DFT results

We ran r²SCAN+rVV10 on Cr<sub>4</sub>SeS<sub>5</sub> (Iba2) and found that its D<sub>calc</sub> is 4.16 g/cm^3, its ΔE vs. competing phases is 81 meV per atom and its atomisation energy per atom is 4.25 eV atom⁻¹.